First-principles data

According to r²SCAN on HSE06 geometries, W in an interstitial position (Wᵢ) in monoclinic HfO₂ (charge +1, spin 1/2, about C1 symmetry, nucleus: O with 4 Hf at 2.15 to 2.42 Å and 1 W at 2.20 Å, 2.2 Å from the atom with the most spin) has a quadrupole coupling eQVzz/h of ¹⁷O of -2.33 MHz and a net spin on the atom (in its Voronoi cell) of 0.030 electrons.